rev-vdW-DF2 run on the reaction SiH4* → SiH3* + H* on Ru(0001) precovered with 3.1 Me-amd per nm², 1.59 nm² cell, Me-amd: N,N'-dimethylacetamidinate (remark: this method missed its lab check on clean surfaces' barriers; any barrier to entering the layer is left out) finished: E_TS relative to the gas-phase reactant = -1.89 eV